compound, space group, system, theory, remark, result
wurtzite AlN, P63mc, "Ga on Al's site next to a vacancy of N, net spin 0 μB at charge -1 and 1 μB at charge -2, in a metastable form at charge -1", r2SCAN, a lower electronic state was found; such energies were too low in their lab check, vertical photoionization energy (electron release from charge -2) 1.19 eV; vertical emission energy if radiative (hole capture at charge -2) 3.72 eV
alpha-Al2O3, R-3c, "La on Al's site next to a vacancy of O, net spin 0 μB at charge 0 and 1 μB at charge -1", r2SCAN, such energies were too low in their lab check, vertical photoionization energy (electron release from charge -1) 2.28 eV; vertical emission energy if radiative (hole capture at charge -1) 4.87 eV